Calculated properties

Q: What does PET-MAD-S 1.6 (machine-learned potential) give for Sc6P4SeS in C2, monoclinic?
A: The Hill shear modulus is 62.40 GPa, the VRH Young's modulus is 151.8 GPa, the polycrystalline Poisson's ratio ν (Hill average) is 0.217, the polycrystalline longitudinal sound velocity is 6.824 km s⁻¹, the transverse wave speed cT in a polycrystalline solid is 4.104 km s⁻¹ and the Debye temperature derived from elastic moduli is 507.8 K.

Task: estimate the PET-MAD-S 1.6 (machine-learned potential) result for NaAuSe in Cmcm.
Answer: Hill shear modulus 7.16 GPa, VRH Young's modulus 19.17 GPa, polycrystalline Poisson's ratio ν (Hill average) 0.339, polycrystalline longitudinal sound velocity 2.123 km s⁻¹, transverse wave speed cT in a polycrystalline solid 1.047 km s⁻¹ and Debye temperature derived from elastic moduli 119.2 K